Simulation summary

crystal  symmetry  system  functional  remark  result
IrTi$_{2}$ (100)  I4/mmm  6.1 Å slab  DFT (LDA)  -  average DOS within approximately ±0.2 eV of the Fermi level 1.282 states/eV per atom
PbSr$_{4}$S$_{5}$ (100)  I4/mmm  4.2 Å slab  DFT (r2SCAN)  -  ionization potential (IP) 4.74 eV
AgPSe (100)  Pnma  18.4 Å slab  HISS+SOC  doubtful  calculated direct band gap 0.470 eV
Co2Ag  P-3m1  (10-10) surface, 9.1 Å film  SevenNet-0 (machine-learned potential)  -  specific surface energy 1.01 J/m²